Simulation summary

When GeAs2O7 [P-1] is calculated with r2SCAN+rVV10, the formation energy per atom is -1.46 eV/atom.
We ran r2SCAN meta-GGA on tetragonal V2O(PO4) and found that its formation energy per atom is -2.54 eV/atom.
We ran r2SCAN+rVV10 on CsK7Si8 [P23] and found that its formation energy per atom is -0.14 eV/atom.
When SnSi4 [I41/a] is calculated with r2SCAN+rVV10, the formation energy per atom is 0.07 eV/atom.
We ran r2SCAN meta-GGA on Ir5Sn4Po2 [P-3m1] and found that its formation energy per atom is -0.19 eV/atom.
When SnTa2O6 [P-1] is calculated with r2SCAN meta-GGA, the formation energy per atom is -2.67 eV/atom.
We ran r2SCAN meta-GGA on Be4HgPo3Te2 [P1] and found that its formation energy per atom is -0.21 eV/atom.
When Sr2Ca2Be3(SO4)F12 [P1] is calculated with r2SCAN+rVV10, the formation energy per atom is -3.57 eV/atom.
We ran r2SCAN meta-GGA on Hf6Zr2N [Fm-3m] and found that its formation energy per atom is -0.39 eV/atom.
When LiCaAlP2 [P2/m] is calculated with r2SCAN meta-GGA, the formation energy per atom is -1.09 eV/atom.
We ran r2SCAN meta-GGA on Hf2Zr4Pb3C4 [P-6m2] and found that its formation energy per atom is -0.80 eV/atom.
When RbBe2Al7V2O18 [R-3m] is calculated with r2SCAN meta-GGA, the formation energy per atom is -3.00 eV/atom.
When Ti5Pd25Te8 [I4/m] is calculated with DFT (PBEsol), the formation energy per atom is -0.47 eV/atom.
When Hf7TeO16 [C2] is calculated with r2SCAN meta-GGA, the formation energy per atom is -3.42 eV/atom.
When InGeO2N [C2/m] is calculated with HSE06 hybrid DFT, the formation energy per atom is -1.04 eV/atom.
When CsSc3In2Se6 [P-1] is calculated with r2SCAN meta-GGA, the formation energy per atom is -1.55 eV/atom.
When In7Zr10N15 [P-3m1] is calculated with DFT (PBEsol), the formation energy per atom is -1.18 eV/atom.
When Li2CuSbS4 [I-42m] is calculated with r2SCAN+rVV10, the formation energy per atom is -0.75 eV/atom.
We ran r2SCAN+U on Mg3VO4 [P2/c] and found that its formation energy per atom is -2.81 eV/atom.
We ran r2SCAN meta-GGA on Nd2Te3 [Pnma] and found that its formation energy per atom is -1.74 eV/atom. In the lab, Nd2Te3 (phase not stated) shows a formation enthalpy of -190 kcal/mol (298 K).
We ran r2SCAN+rVV10 on CsTaMoSe2S2 [Pmm2] and found that its formation energy per atom is -1.18 eV/atom.
When Ti2Ge3As [Amm2] is calculated with r2SCAN meta-GGA, the formation energy per atom is -0.38 eV/atom.
When Mg3SeS2 [Immm] is calculated with r2SCAN+rVV10, the formation energy per atom is -1.61 eV/atom.
We ran r2SCAN+rVV10 on Tl2MgS2 [Ibam] and found that its formation energy per atom is -0.82 eV/atom.
We ran optB86b-vdW on Bi5HfO7(NO3)4F [P1] and found that its formation energy per atom is -1.20 eV/atom.
When Cu4Mg4NiO9 [Imm2] is calculated with HSE06 hybrid DFT, the formation energy per atom is -1.70 eV/atom.
We ran r2SCAN meta-GGA on La9Ni38 [R-3m] and found that its formation energy per atom is -0.23 eV/atom.
When Zr5Ge3Te [Aea2] is calculated with r2SCAN meta-GGA, the formation energy per atom is -0.91 eV/atom.
When GdSn22TaO48 [Cmm2] is calculated with r2SCAN meta-GGA, the formation energy per atom is -1.99 eV/atom.
We ran r2SCAN+rVV10 on GeSbAsTe5 [Pnma] and found that its formation energy per atom is 0.01 eV/atom.
We ran r2SCAN+U+rVV10 on TiO(NO3)2 [I212121] and found that its formation energy per atom is -1.11 eV/atom.
We ran r2SCAN+rVV10 on Hg5(SO4)S4 [I-4] and found that its formation energy per atom is -0.65 eV/atom.